DFT results

Within r2SCAN+rVV10 with HSE06 band edges, an I vacancy defect in rhenium triiodide (P2$_{1}$/m, #11) (4f position, fractional coordinates 0.15, 0.59, 0.98) is found to have an emission width at 300 K (hole capture at charge 0) of 0.25 eV.
Within DD-RSH-CAM, a F substitutional on O in cubic dysprosium oxide (remark: further charges may be stable) is found to have an emission width at 300 K (hole capture at charge 0) of 0.69 eV.
Within r2SCAN with HSE06 band edges, interstitial O in terbium phosphate (I4$_{1}$/amd, #141) is found to have an emission width at 300 K (electron capture at charge -1) of 1.01 eV.
A Sb substitutional on Ge in BaCu$_{2}$GeSe$_{4}$ (P3$_{1}$21, #152) was studied in r2SCAN+rVV10 with HSE06 band edges, where its emission width at 300 K (hole capture at charge 0) equals 0.24 eV.